Calculations on substitutionally Zr-doped MgZnO2 (Pmc21, 12.5% of Zn sites, 2.6×10²¹ cm⁻³) (ordered alloy, periodic array of neutral dopants, at the undoped r2SCAN lattice, site symmetry m) with DFT (r2SCAN) (remark: not checked against measurements; the host is distorted throughout the cell) yield a mean nearest-neighbor distance of Zr of 2.066 Å, a shortest nearest-neighbor distance of Zr of 1.973 Å, a longest nearest-neighbor distance of Zr of 2.149 Å, a displacement of Zr from the lattice site of 0.29 Å and a mean nearest-neighbor distance of the replaced atom in the undoped host of 1.982 Å.